Formula; System; Functional; Remark; Result
amorphous SiO2 with a surface OH density of 4.1 nm⁻²; "etch step (*O)2SiF2 + H2S(g) → (*O)SiF2(SH) + *OH (H2S breaking the Si-O back bond; once the site has reacted with 1 HF), cleavage of the 1.61 Å bond of the Si initially coordinated by F at 1.57 and 1.58 Å and O at 1.60 and 1.61 Å, cell area 1.45 nm²"; r2SCAN+rVV10; "one patch of a glass that a learned potential made; one site of one small amorphous model; the surface is metastable, as it has a lower form"; change in the cell's outward dipole (with the products adsorbed, from the surface before the step) 0.11 e Å
H/Ge(111) at a coverage of one H on every top-layer Ge atom; etch step (*Ge)SiI3 + HF(g) + H2O(g) → *GeH + H2O(g) + SiI3F(g) (HF breaking the last Si-Ge back bond, with H2O as the proton's relay), 1.25 nm² surface cell; r2SCAN+rVV10; the saddle covers only part of the step; "change in the cell's outward dipole (at the transition state, from the surface before the step) 0.27 e Å; Hirshfeld charge of the reacting Ge atom (at the transition state) -0.07 e; Hirshfeld charge of the reacting Si atom (at the transition state) 0.26 e; Hirshfeld charge of the reacting F atom (at the transition state) -0.18 e; Hirshfeld charge of the reacting O atom (at the transition state) -0.08 e"
(2×1) Si(100) with one fluorine atom chemisorbed on each atom of the surface dimers; "etch step (*Si)2(*SiF)SiF + HF(g) → (*Si)2SiF2 + *SiHF (HF breaking the Si-Si dimer bond; biaxially strained by +2%), 1.23 nm² surface cell"; r2SCAN+rVV10; -; "change in the cell's outward dipole (at the transition state, from the surface before the step) 0.18 e Å; Hirshfeld charge of the reacting F atom (at the transition state) -0.05 e; Hirshfeld charge of the reacting H atom (at the transition state) 0.13 e; change in the cell's outward dipole (with the products adsorbed, from the surface before the step) 0.11 e Å"
β-Si3N4(0001) with 6.0 NH2 and 6.0 NH per nm²; "etch step (*N)HfF3 + H2O(g) → *NH + HfF3(OH)(g) (H2O breaking the last Hf-N back bond; once the site has reacted with 2 HF; Hf in place of the reacting Si atom; the site also has a dative bond to *NH2), 1.50 nm² cell"; r2SCAN+rVV10; -; change in the cell's outward dipole (after the step, with any gaseous product gone, from the surface before the step) 0.69 e Å
AlN(0001) with 0.75 ML OH and 0.25 ML H2O on the top-layer Al sites; etch step *Al + *OH + HF(g) + NH3(g) → *Al-F + H2O(g) + NH3(g) (HF turning OH into H2O, with NH3 as the proton's relay), 1.00 nm² surface cell; r2SCAN+rVV10; "other bonds change too; the polar slab has an unscreened field; the surface is metastable, as it has a lower form"; change in the cell's outward dipole (after the step, with any gaseous product gone, from the surface before the step) -0.03 e Å
Si0.5Ge0.5(100)-(2×1), with one H on each dimer atom; etch step (*GeH)(*Si)2SiF + HF(g) → (*Si)2SiF2 + *GeH2 (HF breaking the Si-Ge dimer bond), at the Si that starts bonded to F at 1.62, Si at 2.35, Si at 2.36 and Ge at 2.46 Å, whose 2.46 Å bond breaks, 1.22 nm² cell; r2SCAN+rVV10; one random arrangement of the alloy; "change in the cell's outward dipole (at the transition state, from the surface before the step) 0.08 e Å; Hirshfeld charge of the reacting Ge atom (at the transition state) -0.01 e; Hirshfeld charge of the reacting Si atom (at the transition state) 0.24 e; Hirshfeld charge of the reacting F atom (at the transition state) -0.09 e; Hirshfeld charge of the reacting H atom (at the transition state) 0.11 e; change in the cell's outward dipole (with the products adsorbed, from the surface before the step) -0.01 e Å"
fluorinated monoclinic ZrO2(-111), with 18.0 F per nm²; etch step HF(g) → F (on 1 Zr) + H (on 1 O) (HF splitting its H-F bond, starting over Zr and O), 1.33 nm² surface cell; r2SCAN+rVV10; "a surface atom is also pulled from its site; the product has a lower form; the surface is metastable, as it has a lower form"; change in the cell's outward dipole (with the products adsorbed, from the surface before the step) -0.07 e Å
uncovered MgO (100) crystal face; "etch step *OH + *OH → *O + H2O(g) (H2O forming from OH and a neighbouring OH; once the site has reacted with 2 HF), 1.41 nm² surface cell"; r2SCAN+rVV10; the saddle covers only a later part of the step; change in the cell's outward dipole (at the transition state, from the surface before the step) 0.08 e Å
fluorinated β-Ga2O3(010), with 2.9 terminal F and 8.7 bridging F per nm²; etch step *GaF3 + HF(g) → *GaF3-F + H (on 1 O) (HF splitting its H-F bond), 1.37 nm² surface cell; r2SCAN+rVV10; the surface is metastable, as it has a lower form; change in the cell's outward dipole (with the products adsorbed, from the surface before the step) -0.38 e Å
GaN(10-10) surface passivated with one fluorine atom on every top-layer gallium and one hydrogen atom on every top-layer nitrogen; etch step *NH + HBr(g) → Br (on 1 Ga) + *NH-H (HBr splitting its H-Br bond), 0.99 nm² surface cell; r2SCAN+rVV10; -; change in the cell's outward dipole (with the products adsorbed, from the surface before the step) -0.05 e Å
clean (110) surface of InP; "reaction AsH3(g) → AsH2* + H* (dissociative adsorption; AsH2 goes to the In atom and H to the P atom) at two top atoms that surface each other across a trough (bare In and bare P), 1.47 nm² supercell"; r2SCAN+rVV10; -; "change in the cell's outward dipole (at the transition state, from the surface before the step) 0.16 e Å; change in the cell's outward dipole (with the products adsorbed, from the surface before the step) -0.08 e Å"
a-Si2N2O slab carrying 1.7 NH2, 3.4 OH and 3.4 NH per nm² of surface; etch step (*NH)2(*O)Si(OH) + HF(g) + HF(g) → (*NH)2(*O)SiF + HF(g) + H2O(g) (HF replacing OH, with a second HF as the proton's relay), cleavage of the 1.62 Å bond of the Si initially coordinated by O at 1.62 and 1.66 Å and N at 1.70 and 1.73 Å, cell area 1.18 nm²; r2SCAN+rVV10; "one patch of a glass that a learned potential made; one site of one small amorphous model; the saddle covers only a later part of the step; the surface is metastable, as it has a lower form"; "change in the cell's outward dipole (at the transition state, from the surface before the step) -0.09 e Å; Hirshfeld charge of the reacting Si atom (at the transition state) 0.55 e; Hirshfeld charge of the reacting O atom (at the transition state) -0.21 e"